First-principles data

[optB88-vdW//rev-vdW-DF2] H2O* decomposition to OH* and H* on the (110) face of molybdenum carrying 2.3 acetylacetonate groups per square nanometer, 1.75 nm² cell, acac: acetylacetonate (remark: the same calculation in rev-vdW-DF2 missed its lab check on clean surfaces' barriers; the layer has a lower arrangement that the search missed; the barrier may be too high, as the path starts above the reactants' lowest state; any barrier to entering the layer is left out): energy of the transition state relative to the gas-phase reactant = 0.02 eV
[r2SCAN+rVV10//rev-vdW-DF2] splitting of surface-bound CH3OH into surface-bound CH3O and one H adatom on Ru(10-15) with C6H5C2H5 preadsorbed at an areal density of 1.8 nm⁻², 1.69 nm² cell, PhEt: ethylbenzene (remark: the same calculation in rev-vdW-DF2 missed its lab check on clean surfaces' barriers; any barrier to entering the layer is left out): energy of the transition state relative to the gas-phase reactant = -0.41 eV
[RPBE//rev-vdW-DF2] reaction Ir(C2H4)2(Cp)* → Ir(C2H4)(Cp)* + C2H4* on Ir(211) precovered with 4.4 CO per nm², A = 1.82 nm² (remark: the barrier may be far too high, as the path may not begin at the reactant's lowest pose; any barrier to entering the layer is left out): energy of the transition state relative to the gas-phase reactant = 0.80 eV